crystal & system & theory & average nearest-neighbour interatomic distance [angstrom] & distance between the outermost atomic planes [angstrom] & shortest Te–neighbor distance in the first coordination shell [angstrom] & maximum first-shell Te–neighbour separation r_max [angstrom] \\
\hline
TiZrNTe2 & sheet, +0.75% biaxial strain in its plane & DFT-PBEsol & 2.476 & 6.340 & 2.795 & 2.934 \\